Calculated properties

## rhombohedral La<sub>2</sub>STe<sub>2</sub> in R-3m
TASK results
average electron effective mass: 0.69 mₑ

## Hf2ZrSn2Se10 in P-3m1
rev-vdW-DF2 results
volume per atom: 25.6 Å3/atom

## cubic GaHfIr<sub>2</sub> in Fm-3m
AM05 results
volume per atom: 15.4 Å3/atom

## orthorhombic Cd<sub>4</sub>SSe<sub>2</sub>Te in Amm2, at 8 GPa
evGW@r2SCAN results
calculated E<sub>g</sub>: 1.45 eV

## DyCu2Si2 in I4/mmm
r²SCAN results
net magnetization: 0.96 μB per atom

## La3FeAl2O9 in Cmmm, +1.6% uniaxial strain along [010]
r²SCAN results
unit-cell parameter a: 5.396 Å
cell length b: 16.50 Å
lattice parameter c: 3.818 Å
volumetric mass density: 6.549 g/cm³
average distance from each atom to its closest neighbor: 2.050 Å
minimum first-shell distance around La: 2.667 Å

## Cd3GeTe4 in Pm-3m
LDA results
density of electronic states g(E) within roughly 0.2 eV on either side of the Fermi level: 0.348 states/eV per atom

## orthorhombic Be<sub>2</sub>Cd<sub>3</sub>Se<sub>5</sub> in Imm2
SevenNet-0+D3(BJ) (machine-learned potential) results
remark: without LO-TO splitting
maximum zone-center phonon frequency (no LO-TO splitting): 509 1/cm

## orthorhombic GeS in Pnma
rev-vdW-DF2 results
energy difference ΔE vs. the rock salt (B1) structure: -36.80 meV per atom

## SnPt2S2Se4 in P3m1
r2SCAN+D3(BJ) results
unit-cell parameter a: 3.700 Å
lattice parameter c: 16.56 Å
volumetric mass density: 7.518 g/cm³
average distance from each atom to its closest neighbor: 2.526 Å
minimum first-shell distance around Sn: 2.590 Å
maximum first-shell Sn–neighbour separation r<sub>max</sub>: 2.674 Å

## tetragonal HfNTi in P4/nmm, on the lattice of HfCrN
PET-OMat-S (machine-learned potential) results
polycrystalline shear modulus in the Voigt-Reuss-Hill approximation: 123.9 GPa
E<sub>VRH</sub>: 321.9 GPa
elastic constant C<sub>11</sub>: 415.2 GPa
elastic constant C<sub>12</sub>: 260.2 GPa
elastic constant C<sub>13</sub>: 173.4 GPa
elastic constant C<sub>33</sub>: 376.4 GPa

## triclinic AuCuIn<sub>2</sub>Pd<sub>6</sub> in P-1, +0.8% biaxial strain in the (001) plane
HSEsol+SOC results
calculated E<sub>g</sub>: 0.00 eV

## Cu2CdGeS2Te2 in Fmm2, -0.75% uniaxial strain along [001]
r²SCAN results
volume per atom: 23.9 Å3/atom

## rhombohedral B<sub>2</sub>CLa in R-3m
MACE-MPA-0 (machine-learned potential) results
elastic constant C<sub>44</sub>: 53.51 GPa
VRH Poisson's ratio: 0.270
longitudinal wave velocity of the polycrystalline aggregate: 6.801 km/s
polycrystalline transverse sound velocity: 3.820 km/s
elastic-constant Debye temperature T<sub>D</sub>: 541.0 K

## triclinic Br<sub>6</sub>CsGa in P1
SCAN results
remark: doubtful
average electron effective mass: 2.66 mₑ

## tetragonal Np in P4/nmm, +2% biaxial strain in the (001) plane
CHGNet 0.3.0 (machine-learned potential) results
remark: doubtful: it relaxed to a cell whose proportions differ from the given one's by over 8%; without LO-TO splitting
maximum zone-center phonon frequency (no LO-TO splitting): 135 1/cm

## monoclinic Cu<sub>2</sub>Se<sub>3</sub>Si in Cc, +4.5% biaxial strain in the (100) plane, other dimensions held
LC-ωPBE results
calculated E<sub>g</sub>: 5.70 eV

## monoclinic NO in P2<sub>1</sub>/c
r2SCAN+D3(BJ) results
remark: doubtful: it relaxed to a cell whose proportions differ from the given one's by over 8%
direction-averaged hole mass m<sub>h</sub> (harmonic mean): 4.470 mₑ

## trigonal Al<sub>3</sub>Ni<sub>2</sub>Pt in P3m1
r2SCAN+rVV10 results
ΔH<sub>f</sub>: -0.36 eV per atom

## ordered Rb$_{0.5}$K$_{0.5}$Cu$_2$Cl$_2$I in Pm, +4.5% biaxial (100) strain at constant perpendicular cell length
GGA-PBEsol results
calculated minimum direct energy gap: 1.917 eV

## orthorhombic GeHf<sub>3</sub>SiTa in Aem2
optB86b-vdW results
density of electronic states g(E) within roughly 0.4 eV on either side of the Fermi level: 0.419 states/eV per atom

## BeHg4Se5 in I-4
B1WC results
calculated E<sub>g</sub>: 0.52 eV

## trigonal Co<sub>2</sub>NiPd in P3m1
PET-OMat-S (machine-learned potential) results
polycrystalline shear modulus in the Voigt-Reuss-Hill approximation: 81.14 GPa
E<sub>VRH</sub>: 212.2 GPa
elastic constant C<sub>11</sub>: 311.1 GPa
elastic constant C<sub>12</sub>: 142.4 GPa
elastic constant C<sub>13</sub>: 104.2 GPa
elastic constant C<sub>33</sub>: 333.7 GPa

## trigonal Al<sub>6</sub>Cu<sub>3</sub>Ru in P3m1, +3.6% shear strain between [1-100] and [0001]
GAM results
calculated E<sub>g</sub>: 0.00 eV

## YHCl2 in P63/mmc, +1% uniaxial strain along [1-100]
LDA results
calculated E<sub>g</sub>: 3.83 eV

## Bi2O2S in Pnnm, at 6 GPa
HSE06 results
volume per atom: 16.5 Å3/atom

## hexagonal CoCuP<sub>2</sub>Sr<sub>2</sub> in P-6m2
GGA-PBEsol results
incompressibility: 83 GPa

## tetragonal Co<sub>4</sub>Fe<sub>3</sub>Si in I4/mmm
GGA-PBEsol results
density of electronic states g(E) within roughly 0.2 eV on either side of the Fermi level: 0.793 states/eV per atom
spin polarisation near the Fermi level: -49.50 %
largest atomic spin magnetic moment: 2.677 μ_B
spin-orbit-induced magnetic anisotropy energy (positive for an easy axis): -0.018 meV per atom
magnetocrystalline anisotropy energy per unit volume (positive values favor an easy axis): -0.274 MJ/m³
orbital magnetic moment of the most magnetic element: 0.054 μ_B

## orthorhombic C<sub>5</sub>GeSi<sub>4</sub>Sn<sub>2</sub> in Pmm2, at 10 GPa
LDA results
density of electronic states g(E) within roughly 0.4 eV on either side of the Fermi level: 0.087 states/eV per atom

## CuSnO2 in C2/m, -3% biaxial strain in the (010) plane
HSE06+D3(BJ) results
calculated E<sub>g</sub>: 1.87 eV

## orthorhombic FeNi<sub>2</sub>Pd<sub>6</sub> in Fmmm, +2.4% biaxial strain in the (001) plane, other dimensions held
GGA-PBEsol results
density of electronic states g(E) within roughly 0.2 eV on either side of the Fermi level: 0.952 states/eV per atom
spin polarisation near the Fermi level: -57.23 %
largest atomic spin magnetic moment: 3.199 μ_B
average in-plane stress (σ<sub>xx</sub> + σ<sub>yy</sub>)/2 (tensile > 0): 9.208 GPa

## HgIn4P4Te in R3m
MACE-MPA-0 (machine-learned potential) results
ΔH<sub>f</sub>: -0.19 eV per atom